Calculated properties

At the DFT (PBEsol) level, the band of the scissor of CH2 bonded to C and Si (one mode per cell) at the reacting site after the step O-H* + O-Si(nPr)Cl2* → (O)2Si(nPr)Cl* + HCl (earlier: Si(nPr)Cl3 binds at O-H and loses Cl as HCl) on amorphous SiO2 slab bearing 4.1 OH per square nanometer of surface (1.5 nm² cell) (remark: not checked against measurements; one small patch, and a learned potential made the glass; the product may have lower forms; rough, from few k-points) shows an infrared intensity (per cell, summed over both in-plane directions) of 0.5 km/mol.